Compound  System  Functional  Remark  Result
amorphous phase of In-Ga-Zn-O with 1:4:1 cation stoichiometry  Ga atom (neighbours O at 1.85, 1.87, 1.88 and 1.95 Å; nearest metal Ga at 2.93 Å; 5.34 Å from the defect) at an O vacancy (charge +1; the missing O was bonded to 3 Ga; nearest metals Ga at 1.8 Å, Ga at 2.4 Å, Ga at 2.8 Å, Ga at 2.9 Å and Ga at 3.1 Å)  HSE06 on r²SCAN geometries  a learned potential made the glass; this form is never the stable one in HSE06  Ns↑ − Ns↓ in the atom's PAW sphere 0.002 electrons; p-projected spin density integrated over the atomic PAW sphere 0.002 electrons; atomic d spin population ρd within the PAW radius 0.000 electrons
amorphous phase of In-Ga-Zn-O with 1:1:2 cation stoichiometry  H atom (neighbours In at 2.19 Å (which has 5 O); nearest O at 2.55 and 2.68 Å; H at 0.787 Å) at an O vacancy holding two H (charge +1; as H2; the missing O was bonded to 2 In and 2 Zn; nearest metals In at 2.1 Å, Zn at 2.3 Å, In at 2.6 Å, Zn at 3.0 Å and Ga at 3.4 Å)  LAK on r²SCAN geometries  a learned potential made the glass; it may ionize in a larger cell; this form is never the stable one in HSE06  Ns↑ − Ns↓ in the atom's PAW sphere -0.006 electrons
amorphous Ga-Zn-O with Ga:Zn = 5:1  Ga atom (neighbours O at 1.80, 1.84, 1.89 and 1.91 Å; nearest metal Ga at 2.88 Å; 3.98 Å from the defect) at interstitial H (charge 0; as H on metal; nearest metals Zn at 1.9 Å, Ga at 1.9 Å, Ga at 2.2 Å, Ga at 2.9 Å and Zn at 2.9 Å)  HSE06 on r²SCAN geometries  a learned potential made the glass; this form is never the stable one in HSE06  Ns↑ − Ns↓ in the atom's PAW sphere 0.002 electrons; p-projected spin density integrated over the atomic PAW sphere 0.006 electrons; atomic d spin population ρd within the PAW radius 0.003 electrons
non-crystalline InGaZnO4  H atom (neighbours Zn at 1.98 Å (which has 4 O); nearest O at 2.37 and 2.39 Å) with the most spin in its sphere at interstitial H (charge 0; as H on metal; nearest metals Zn at 2.0 Å, Ga at 2.3 Å, Ga at 2.5 Å, Zn at 2.6 Å and Zn at 2.7 Å)  LAK on r²SCAN geometries  a learned potential made the glass; the structure isn't a minimum in HSE06; this form is never the stable one in HSE06  Ns↑ − Ns↓ in the atom's PAW sphere 0.296 electrons
amorphous In-Ga oxide (In:Ga = 1:2)  O atom (neighbours Ga at 1.84 Å (which has 3 O), Ga at 1.94 Å (5 O), Ga at 2.04 Å (5 O); 3.88 Å from the defect) at an O vacancy holding one H (charge 0; as H on metal; the missing O was bonded to 3 In and 1 Ga; nearest metals Ga at 1.8 Å, In at 2.2 Å, In at 2.4 Å, In at 2.8 Å and Ga at 3.0 Å)  r2SCAN  a learned potential made the glass; this form is never the stable one in HSE06  Ns↑ − Ns↓ in the atom's PAW sphere 0.007 electrons; p-projected spin density integrated over the atomic PAW sphere 0.083 electrons
non-crystalline Ga2O3  Ga atom (neighbours O at 1.82, 1.83, 1.87 and 1.88 Å; nearest metal Ga at 2.90 Å; 4.58 Å from the defect) at an O vacancy holding one H (charge 0; as H on metal; the missing O was bonded to 4 Ga; nearest metals Ga at 1.6 Å, Ga at 2.0 Å, Ga at 2.2 Å, Ga at 2.2 Å and Ga at 3.3 Å)  LAK on r²SCAN geometries  a learned potential made the glass; it may ionize in a larger cell; this form is never the stable one in HSE06  Ns↑ − Ns↓ in the atom's PAW sphere 0.005 electrons; p-projected spin density integrated over the atomic PAW sphere 0.005 electrons; atomic d spin population ρd within the PAW radius 0.001 electrons
amorphous In-Ga-Zn oxide (In:Ga:Zn = 4:1:1)  O atom (neighbours Ga at 1.88 Å (which has 5 O), In at 2.09 Å (4 O), In at 2.11 Å (6 O); 3.06 Å from the defect) at an O vacancy (charge +1; the missing O was bonded to 3 In and 1 Zn; nearest metals In at 2.2 Å, In at 2.3 Å, Zn at 2.6 Å, In at 2.6 Å and Ga at 3.3 Å)  r2SCAN  a learned potential made the glass; it may ionize in a larger cell; this form is never the stable one in HSE06  Ns↑ − Ns↓ in the atom's PAW sphere 0.005 electrons; p-projected spin density integrated over the atomic PAW sphere 0.034 electrons
amorphous In-Zn-O with In:Zn = 1:5  Zn atom (neighbours O at 1.91, 1.95 and 1.96 Å; H at 1.73 Å; nearest metal Zn at 2.97 Å; 1.73 Å from the defect) at interstitial H (charge 0; as H on metal; nearest metals Zn at 1.7 Å, Zn at 1.7 Å, Zn at 2.4 Å, Zn at 2.7 Å and Zn at 2.8 Å)  LAK on r²SCAN geometries  a learned potential made the glass; this form is never the stable one in HSE06  Ns↑ − Ns↓ in the atom's PAW sphere -0.006 electrons; p-projected spin density integrated over the atomic PAW sphere 0.011 electrons; atomic d spin population ρd within the PAW radius 0.049 electrons
amorphous In-Zn-O with In:Zn = 1:2  In atom (neighbours O at 2.04, 2.05, 2.08 and 2.10 Å; nearest metal Zn at 3.05 Å; 2.53 Å from the defect) at an O vacancy (charge +1; the missing O was bonded to 4 In; nearest metals In at 1.9 Å, In at 2.1 Å, In at 2.5 Å, Zn at 2.9 Å and In at 2.9 Å)  LAK on r²SCAN geometries  a learned potential made the glass; it may ionize in a larger cell; this form is never the stable one in HSE06  Ns↑ − Ns↓ in the atom's PAW sphere 0.001 electrons; p-projected spin density integrated over the atomic PAW sphere -0.002 electrons; atomic d spin population ρd within the PAW radius 0.001 electrons
amorphous phase of In-Ga-Zn-O with 5:1:6 cation stoichiometry  Zn atom (neighbours O at 1.97, 2.02, 2.02 and 2.05 Å; H at 1.78 Å; nearest metal Zn at 2.76 Å; 1.78 Å from the defect) at interstitial H (charge 0; as H on metal; nearest metals Zn at 1.8 Å, Zn at 1.9 Å, In at 2.1 Å, Zn at 2.1 Å and In at 3.2 Å)  LAK on r²SCAN geometries  a learned potential made the glass; the structure isn't a minimum in HSE06; this form is never the stable one in HSE06  Ns↑ − Ns↓ in the atom's PAW sphere -0.006 electrons; p-projected spin density integrated over the atomic PAW sphere -0.004 electrons; atomic d spin population ρd within the PAW radius 0.059 electrons
amorphous Ga-Zn-O with Ga:Zn = 1:1  Ga atom (neighbours O at 1.85, 1.85, 1.86 and 1.88 Å; nearest metal Zn at 3.01 Å; 3.12 Å from the defect) at interstitial H (charge 0; as H on metal; nearest metals Zn at 1.7 Å, Zn at 1.9 Å, Ga at 3.1 Å, Zn at 3.4 Å and Ga at 3.6 Å)  r2SCAN  a learned potential made the glass; the structure isn't a minimum in HSE06; this form is never the stable one in HSE06  Ns↑ − Ns↓ in the atom's PAW sphere -0.002 electrons; p-projected spin density integrated over the atomic PAW sphere -0.003 electrons; atomic d spin population ρd within the PAW radius 0.001 electrons
amorphous In-Ga-Zn oxide (In:Ga:Zn = 3:1:1)  Ga atom (neighbours O at 1.79, 1.81 and 1.82 Å; nearest metal Zn at 2.89 Å; 1.99 Å from the defect) at an O vacancy (charge +1; the missing O was bonded to 2 In and 1 Ga; nearest metals In at 1.7 Å, Ga at 2.0 Å, In at 2.3 Å, In at 3.0 Å and In at 3.4 Å)  LAK on r²SCAN geometries  a learned potential made the glass; it may ionize in a larger cell; this form is never the stable one in HSE06  Ns↑ − Ns↓ in the atom's PAW sphere 0.025 electrons; p-projected spin density integrated over the atomic PAW sphere 0.047 electrons; atomic d spin population ρd within the PAW radius 0.014 electrons
amorphous phase of In-Ga-Zn-O with 1:1:4 cation stoichiometry  H atom (neighbours Zn at 1.83 Å (which has 4 O), Zn at 2.09 Å (4 O); nearest O at 2.21 and 2.30 Å) with the most spin in its sphere at interstitial H (charge 0; as H on metal; nearest metals Zn at 1.8 Å, Zn at 2.1 Å, Ga at 2.4 Å, Zn at 2.4 Å and Zn at 2.9 Å)  LAK on r²SCAN geometries  a learned potential made the glass; this form is never the stable one in HSE06  Ns↑ − Ns↓ in the atom's PAW sphere 0.254 electrons
amorphous In-Ga oxide (In:Ga = 1:5)  Ga atom (neighbours O at 1.83, 1.83 and 1.85 Å; nearest metal Ga at 2.84 Å; 1.91 Å from the defect) with the most spin in its sphere at an O vacancy (charge +1; the missing O was bonded to 4 Ga; nearest metals Ga at 1.9 Å, Ga at 2.2 Å, Ga at 2.3 Å, Ga at 2.4 Å and Ga at 3.5 Å)  LAK on r²SCAN geometries  a learned potential made the glass; it may ionize in a larger cell; this form is never the stable one in HSE06  Ns↑ − Ns↓ in the atom's PAW sphere 0.100 electrons; p-projected spin density integrated over the atomic PAW sphere 0.092 electrons; atomic d spin population ρd within the PAW radius 0.010 electrons
amorphous In-Ga-Zn oxide (In:Ga:Zn = 2:1:2)  In atom (neighbours O at 2.13, 2.16, 2.19, 2.25, 2.26 and 2.38 Å; nearest metal Zn at 3.10 Å; 4.49 Å from the defect) at an O vacancy (charge +1; the missing O was bonded to 2 In, 1 Ga and 1 Zn; nearest metals Ga at 1.8 Å, Zn at 1.9 Å, In at 2.7 Å, In at 2.8 Å and Zn at 3.3 Å)  r2SCAN  a learned potential made the glass; this form is never the stable one in HSE06  Ns↑ − Ns↓ in the atom's PAW sphere 0.003 electrons; p-projected spin density integrated over the atomic PAW sphere 0.001 electrons; atomic d spin population ρd within the PAW radius 0.001 electrons
amorphous In-Zn-O with In:Zn = 1:1  In atom (neighbours O at 2.03, 2.12, 2.14, 2.21 and 2.24 Å; nearest metal Zn at 3.04 Å; 4.92 Å from the defect) at an O vacancy holding one H (charge 0; as H on metal; the missing O was bonded to 2 In and 2 Zn; nearest metals In at 2.0 Å, Zn at 2.1 Å, In at 2.2 Å, Zn at 2.3 Å and Zn at 3.0 Å)  LAK on r²SCAN geometries  a learned potential made the glass; it may ionize in a larger cell; this form is never the stable one in HSE06  Ns↑ − Ns↓ in the atom's PAW sphere 0.001 electrons; p-projected spin density integrated over the atomic PAW sphere 0.003 electrons; atomic d spin population ρd within the PAW radius 0.006 electrons